Q: What does r²SCAN with spin–orbit coupling give for DyCuSn (P63mc) (remark: The undoped crystal's own electrons and holes change the coefficient by 10 μV/K or more up to 10²⁰ per cm³ at 300 K, up to 10²⁰ at 600 K and up to 10²¹ at 900 K, and the second set's often at heavier doping and lower temperature too. Those values, of which some even have their sign reversed, hang on the overlap, and on giving electrons and holes the same relaxation time. r2SCAN can close a real gap. In the DFT code and without spin-orbit coupling, HSE06 gives these bands no gap)?
A: The undoped Seebeck coefficient (a, 300 K) is -13 μV/K, the undoped Seebeck coefficient (a, 600 K) is -24 μV/K, the undoped Seebeck coefficient (a, 900 K) is -30 μV/K, the undoped Seebeck coefficient (c, 300 K) is -16 μV/K, the undoped Seebeck coefficient (c, 600 K) is -28 μV/K and the undoped Seebeck coefficient (c, 900 K) is -34 μV/K.

Q: What does r²SCAN with spin–orbit coupling give for CdZnGe2P4 (I-4)?
A: The undoped Seebeck coefficient (a, 900 K) is -217 μV/K and the undoped Seebeck coefficient (c, 900 K) is -86 μV/K.

Task: estimate the HSE06 with spin–orbit coupling result for RbAuI3 (C2/m).
Answer: undoped Seebeck coefficient (best conducting, 600 K) -445 μV/K, undoped Seebeck coefficient (best conducting, 900 K) -309 μV/K, undoped Seebeck coefficient (second, 600 K) 28 μV/K, undoped Seebeck coefficient (second, 900 K) -46 μV/K, undoped Seebeck coefficient (third, 600 K) 850 μV/K and undoped Seebeck coefficient (third, 900 K) 616 μV/K

Task: estimate the r²SCAN with spin–orbit coupling result for Ba2Ca2Sb2O (I4/mmm) (remark: The undoped crystal's own electrons and holes change the coefficient by 10 μV/K or more up to 10¹⁸ per cm³ at 600 K and up to 10¹⁹ at 900 K, and the second set's often at heavier doping and lower temperature too. Those values hang on the gap, and on giving electrons and holes the same relaxation time. r2SCAN usually makes a gap too narrow. HSE06 gives these bands a gap of 0.72 eV).
Answer: undoped Seebeck coefficient (300 K) -51 μV/K, undoped Seebeck coefficient (600 K) -41 μV/K and undoped Seebeck coefficient (900 K) -45 μV/K